Calculated properties

## Ba₂ZrSnO₆ [#225], neutral Sn monovacancy, 40 atoms per supercell
DFT-r2SCAN results
remark: doubtful: the moment doesn't fit the electron count, so bands are partly filled on this k-mesh
net spin magnetisation per cell: 3.333 μB
largest local spin magnetic moment μ_spin: 0.479 μB

## HfSi₂N₄ [#9], C atom occupying a N lattice site (site 1 of 4), substitution level 1/16
DFT-PBE results
remark: doubtful
net spin magnetisation per cell: 1 μB

## LaSc₂RuO₆ [#146], Zr atom occupying a Sc lattice site (site 2 of 2), doped with 12.5% zirconium
DFT-r2SCAN results
remark: doubtful: the cell isn't fully relaxed
net spin magnetisation per cell: 3 μB
largest local spin magnetic moment μ_spin: 0.624 μB

## InGa₂As₃ [#119], Ti atom occupying an In lattice site, substitution level 1/5
PW91 results
net spin magnetisation per cell: 0.926 μB
largest local spin magnetic moment μ_spin: 0.615 μB

## BST 50/50 [#8], N atom occupying an O lattice site (site 4 of 4), doped with 4.17% nitrogen
DFT-PBE results
net spin magnetisation per cell: 1.003 μB

## ScTaO4 [Cmmm], N substituting for O (next to 1 Sc and 2 Ta), under -3% of biaxial strain in the (100) plane ({110} on the underlying tetragonal axes), 1 in 16
DFT-PBEsol results
net spin magnetisation per cell: 1 μB
largest local spin magnetic moment μ_spin: 0.416 μB

## CdZn₄Se₅ [#8], I atom occupying a Se lattice site (site 5 of 5), substitution level 1/15
DFT-PBEsol results
remark: doubtful: the moment doesn't fit the electron count, so bands are partly filled on this k-mesh
net spin magnetisation per cell: 0.540 μB
largest local spin magnetic moment μ_spin: 0.019 μB

## Li₄Co₃OF₈ [#8], neutral Co monovacancy (site 1 of 3), 48 atoms per supercell
DFT-r2SCAN results
net spin magnetisation per cell: 22 μB
largest local spin magnetic moment μ_spin: 2.615 μB

## Al2PAs [P3m1], neutral Al vacancy (site 5 of 6), 48-atom cell
DFT-r2SCAN results
remark: doubtful: the moment doesn't fit the electron count, so bands are partly filled on this k-mesh
net spin magnetisation per cell: 1.378 μB
largest local spin magnetic moment μ_spin: 0.201 μB

## tantalum(V) oxide [#65], N atom occupying an O lattice site (site 1 of 3), doped with 5% nitrogen
DFT (LDA) results
net spin magnetisation per cell: 1 μB
largest local spin magnetic moment μ_spin: 0.636 μB

## In₂Ga₃P₅ [#160], Hg atom occupying an In lattice site (site 2 of 2), doped with 12.5% mercury
DFT-PBEsol results
remark: doubtful: the moment doesn't fit the electron count, so bands are partly filled on this k-mesh
net spin magnetisation per cell: 0.555 μB
largest local spin magnetic moment μ_spin: 0.071 μB

## In₃AlP₃Sb [#38], neutral Al monovacancy, 32 atoms per supercell
DFT-PBE results
net spin magnetisation per cell: 0.938 μB
largest local spin magnetic moment μ_spin: 0.070 μB